First-principles data

1. H2O adsorbed at the a-Al2O3 surface with an F density of 7.2 per nm², coverage 0.90 per nm², intact: r2SCAN+rVV10 (remark: one small patch, and a learned potential made the glass; the surface is metastable, as it has a lower form; a bond of the surface opens) shortest bond from adsorbate O to surface Al 1.95 Å, shortest hydrogen bond (O-H···F, from the adsorbate's H to the acceptor) 1.94 Å, largest change in O-H bond length on adsorption 0.023 Å
2. C [Fd-3m], B on C's site, charge -1, no free-carrier scattering, 1e20 defects/cm³: PBEsol (partly with r2SCAN force constants) + T-matrix and Boltzmann transport (remark: the same calculation in r2SCAN missed its lab check on dopants that give free carriers) mean phonon-defect scattering rate from the force-constant change alone (4 THz) 0.0060 ns⁻¹, mean phonon-defect scattering rate from the force-constant change alone (6 THz) 0.031 ns⁻¹, mean phonon-defect scattering rate from the force-constant change alone (8 THz) 0.10 ns⁻¹, mean phonon-defect scattering rate from the force-constant change alone (12 THz) 0.68 ns⁻¹, mean phonon-defect scattering rate from the force-constant change alone (16 THz) 5.7 ns⁻¹, mean phonon-defect scattering rate from the force-constant change alone (24 THz) 12 ns⁻¹